r2SCAN meta-GGA gives Cd3SiO5 in #215 a magnetic moment of 0.0 μB per atom.

r2SCAN meta-GGA gives K2OsO2Cl4 in #139 (element: O, hole: whole) an offset of the first spectral maximum above the first inflection of 0.3 eV.

r2SCAN+rVV10 predicts that Li3TlCl6 in #12 has a magnetic moment of 0.0 μB per atom.

r2SCAN+D4 gives Ta2O3BrCl3 in #8 a volume per atom of 23 Å³/atom.

r2SCAN meta-GGA gives Ti3Fe4Os2Si3 in #139 a magnetic moment of 0.0 μB per atom.

r2SCAN meta-GGA predicts that SrSiF6 in R-3 (remark: without LO-TO splitting) has a maximum zone-center phonon frequency (no LO-TO splitting) of 721 cm⁻¹.

rev-vdW-DF2 gives infinite-layer CaCuO2 a heat of formation of -2.0 eV/atom.

r2SCAN+rVV10 predicts that SrBr2 in #58 has a heat of formation of -2.4 eV/atom. In the lab, SrBr2 (P4/n) shows a formation enthalpy of -715.9 kJ/mol (298 K).

r2SCAN+rVV10 predicts that Zn4TeCl6 in #186 has a crystal density of 2.88 g cm⁻³, an E_hull (compound itself excluded from the hull) of 45 meV per atom and a cohesive energy of 2.77 eV/atom.

PET-OMAD, Reuss's bound at 300 K (on a structure that the potential relaxed and DFT didn't) predicts that Hf3Si2 in #127 has a bulk modulus in the Reuss approximation at 300 K computed with a machine-learned force field of 124 GPa.

r2SCAN meta-GGA predicts that LiTc2Rh3 in #38 (ISPIN = 1) has a crystal density of 10.42 g cm⁻³, a cohesive energy of 5.12 eV/atom and a DOS(EF) of 0.84 per eV per atom.

r2SCAN meta-GGA gives Lu3InGe4O14 in #166 an electron DOS mass of 0.33 m_0, a minimum directional electron effective mass of 0.33 m_0, an electron effective mass in the heaviest direction of 0.35 m_0, an interband spacing to the next-higher band at the electron band edge of 1.60 eV, a hole DOS mass of 6.90 m_0 and a hole effective mass in the lightest direction of 1.79 m_0.

r2SCAN meta-GGA predicts that Ba3WO6 in Fm-3m has a heat of formation of -2.8 eV/atom.

r2SCAN meta-GGA gives Ba3CaTi4O12 in #107 a crystal density of 5.42 g cm⁻³, an E_hull (compound itself excluded from the hull) of 23 meV per atom and a cohesive energy of 6.45 eV/atom.

r2SCAN meta-GGA predicts that Li2AuSb in #216 has a crystal density of 7.83 g cm⁻³, an E_hull (compound itself excluded from the hull) of 6 meV per atom, a cohesive energy of 2.85 eV/atom and a DOS(EF) of 0.05 per eV per atom.

DD-r2SCANH with spin-orbit coupling predicts that CaGa2GeO6 in #14 has a DD-r²SCANH direct–fundamental gap difference Eg,dir − Eg of 0.00 eV.